Computed values

Formula, Symmetry, Theory, Result
monoclinic Rb3BS3, #14, r2SCAN+rVV10, root-mean-square displacement of Rb along one axis at 298 K 0.169 Å; root-mean-square displacement of B along one axis at 298 K 0.135 Å; root-mean-square displacement of S along one axis at 298 K 0.157 Å
Ni3Mo2O8(TeO3), C2/m, r2SCAN+U, root-mean-square displacement of Ni along one axis at 298 K 0.072 Å; root-mean-square displacement of Mo along one axis at 298 K 0.064 Å; root-mean-square displacement of Te along one axis at 298 K 0.071 Å; root-mean-square displacement of O along one axis at 298 K 0.088 Å
monoclinic GaRbH2AsO4F3, #15, r2SCAN, root-mean-square displacement of Rb along one axis at 298 K 0.164 Å; root-mean-square displacement of Ga along one axis at 298 K 0.099 Å; root-mean-square displacement of H along one axis at 298 K 0.191 Å; root-mean-square displacement of As along one axis at 298 K 0.113 Å; root-mean-square displacement of O along one axis at 298 K 0.154 Å; root-mean-square displacement of F along one axis at 298 K 0.134 Å
betaI-lithium cobalt orthosilicate, -, r2SCAN+U, root-mean-square displacement of Li along one axis at 298 K 0.103 Å; root-mean-square displacement of Co along one axis at 298 K 0.081 Å; root-mean-square displacement of Si along one axis at 298 K 0.068 Å; root-mean-square displacement of O along one axis at 298 K 0.083 Å
gamma-manganese(IV) oxide, #12, r2SCAN+U, root-mean-square displacement of Mn along one axis at 298 K 0.052 Å; root-mean-square displacement of O along one axis at 298 K 0.066 Å
orthorhombic CoRb2S2, #72, r2SCAN+rVV10, root-mean-square displacement of Rb along one axis at 298 K 0.150 Å; root-mean-square displacement of Co along one axis at 298 K 0.124 Å; root-mean-square displacement of S along one axis at 298 K 0.136 Å
hexagonal Y3Se4O12F, #173, r2SCAN, root-mean-square displacement of Y along one axis at 298 K 0.091 Å; root-mean-square displacement of Se along one axis at 298 K 0.095 Å; root-mean-square displacement of O along one axis at 298 K 0.121 Å; root-mean-square displacement of F along one axis at 298 K 0.106 Å
Co2(TeO3)F2, Pnma, r2SCAN+U, root-mean-square displacement of Co along one axis at 298 K 0.078 Å; root-mean-square displacement of Te along one axis at 298 K 0.074 Å; root-mean-square displacement of O along one axis at 298 K 0.094 Å; root-mean-square displacement of F along one axis at 298 K 0.103 Å
cubic SnY3C, #221, r2SCAN, root-mean-square displacement of Y along one axis at 298 K 0.082 Å; root-mean-square displacement of Sn along one axis at 298 K 0.085 Å; root-mean-square displacement of C along one axis at 298 K 0.073 Å
orthorhombic CoW2B2, #71, r2SCAN, root-mean-square displacement of W along one axis at 298 K 0.044 Å; root-mean-square displacement of Co along one axis at 298 K 0.051 Å; root-mean-square displacement of B along one axis at 298 K 0.063 Å
cubic Sr3PBr3, #214, r2SCAN+rVV10, root-mean-square displacement of Sr along one axis at 298 K 0.118 Å; root-mean-square displacement of P along one axis at 298 K 0.110 Å; root-mean-square displacement of Br along one axis at 298 K 0.138 Å
orthorhombic AgNa3O2, #72, r2SCAN, root-mean-square displacement of Na along one axis at 298 K 0.108 Å; root-mean-square displacement of Ag along one axis at 298 K 0.093 Å; root-mean-square displacement of O along one axis at 298 K 0.098 Å
cubic BiNiDy, #216, r2SCAN, root-mean-square displacement of Dy along one axis at 298 K 0.074 Å; root-mean-square displacement of Ni along one axis at 298 K 0.085 Å; root-mean-square displacement of Bi along one axis at 298 K 0.072 Å
cubic BiPtDy, #216, r2SCAN, root-mean-square displacement of Dy along one axis at 298 K 0.074 Å; root-mean-square displacement of Pt along one axis at 298 K 0.082 Å; root-mean-square displacement of Bi along one axis at 298 K 0.074 Å
cubic CoMnTiGe, #216, r2SCAN, root-mean-square displacement of Ti along one axis at 298 K 0.056 Å; root-mean-square displacement of Mn along one axis at 298 K 0.054 Å; root-mean-square displacement of Co along one axis at 298 K 0.058 Å; root-mean-square displacement of Ge along one axis at 298 K 0.058 Å
MnRh, Pm-3m, r2SCAN, root-mean-square displacement of Mn along one axis at 298 K 0.076 Å; root-mean-square displacement of Rh along one axis at 298 K 0.077 Å
tetragonal VZnMg6O8, #123, r2SCAN+U, root-mean-square displacement of Mg along one axis at 298 K 0.065 Å; root-mean-square displacement of Zn along one axis at 298 K 0.068 Å; root-mean-square displacement of V along one axis at 298 K 0.054 Å; root-mean-square displacement of O along one axis at 298 K 0.065 Å
rhombohedral Sr6InCrB6O18, #148, r2SCAN+U, root-mean-square displacement of Sr along one axis at 298 K 0.081 Å; root-mean-square displacement of In along one axis at 298 K 0.068 Å; root-mean-square displacement of Cr along one axis at 298 K 0.063 Å; root-mean-square displacement of B along one axis at 298 K 0.074 Å; root-mean-square displacement of O along one axis at 298 K 0.087 Å
monoclinic USb2O6, #12, r2SCAN+rVV10, root-mean-square displacement of U along one axis at 298 K 0.080 Å; root-mean-square displacement of Sb along one axis at 298 K 0.084 Å; root-mean-square displacement of O along one axis at 298 K 0.108 Å
trigonal HgAs2O6, #162, r2SCAN, root-mean-square displacement of Hg along one axis at 298 K 0.088 Å; root-mean-square displacement of As along one axis at 298 K 0.067 Å; root-mean-square displacement of O along one axis at 298 K 0.081 Å
monoclinic V3Si2O8, #7, r2SCAN+U, root-mean-square displacement of V along one axis at 298 K 0.061 Å; root-mean-square displacement of Si along one axis at 298 K 0.056 Å; root-mean-square displacement of O along one axis at 298 K 0.069 Å
monoclinic MoSr4O6, #15, r2SCAN+U, root-mean-square displacement of Sr along one axis at 298 K 0.083 Å; root-mean-square displacement of Mo along one axis at 298 K 0.062 Å; root-mean-square displacement of O along one axis at 298 K 0.089 Å
rhombohedral InHgPSe, #160, r2SCAN+rVV10, root-mean-square displacement of Hg along one axis at 298 K 0.188 Å; root-mean-square displacement of In along one axis at 298 K 0.118 Å; root-mean-square displacement of P along one axis at 298 K 0.112 Å; root-mean-square displacement of Se along one axis at 298 K 0.138 Å
NiAs-type PtSn, P63/mmc, r2SCAN, root-mean-square displacement of Pt along one axis at 298 K 0.082 Å; root-mean-square displacement of Sn along one axis at 298 K 0.081 Å
trigonal Bi2Sr5Te2S6, #164, r2SCAN+rVV10, root-mean-square displacement of Sr along one axis at 298 K 0.092 Å; root-mean-square displacement of Bi along one axis at 298 K 0.118 Å; root-mean-square displacement of Te along one axis at 298 K 0.108 Å; root-mean-square displacement of S along one axis at 298 K 0.097 Å
FeSi-type SnRh, -, r2SCAN, root-mean-square displacement of Rh along one axis at 298 K 0.077 Å; root-mean-square displacement of Sn along one axis at 298 K 0.072 Å
tetragonal RuNb2B2, #128, r2SCAN, root-mean-square displacement of Nb along one axis at 298 K 0.052 Å; root-mean-square displacement of Ru along one axis at 298 K 0.053 Å; root-mean-square displacement of B along one axis at 298 K 0.066 Å
hexagonal CuSm3SiS7, #173, r2SCAN, root-mean-square displacement of Sm along one axis at 298 K 0.083 Å; root-mean-square displacement of Cu along one axis at 298 K 0.104 Å; root-mean-square displacement of Si along one axis at 298 K 0.079 Å; root-mean-square displacement of S along one axis at 298 K 0.086 Å
rhombohedral Hf8C5N3, #166, r2SCAN, root-mean-square displacement of Hf along one axis at 298 K 0.049 Å; root-mean-square displacement of C along one axis at 298 K 0.057 Å; root-mean-square displacement of N along one axis at 298 K 0.060 Å
monoclinic AlBiCl6, #14, r2SCAN+rVV10, root-mean-square displacement of Bi along one axis at 298 K 0.151 Å; root-mean-square displacement of Al along one axis at 298 K 0.156 Å; root-mean-square displacement of Cl along one axis at 298 K 0.186 Å
monoclinic GdK3As2S8, #15, r2SCAN+rVV10, root-mean-square displacement of K along one axis at 298 K 0.222 Å; root-mean-square displacement of Gd along one axis at 298 K 0.119 Å; root-mean-square displacement of As along one axis at 298 K 0.125 Å; root-mean-square displacement of S along one axis at 298 K 0.148 Å
ullmannite-type IrSbSe, P213, r2SCAN, root-mean-square displacement of Ir along one axis at 298 K 0.054 Å; root-mean-square displacement of Sb along one axis at 298 K 0.059 Å; root-mean-square displacement of Se along one axis at 298 K 0.061 Å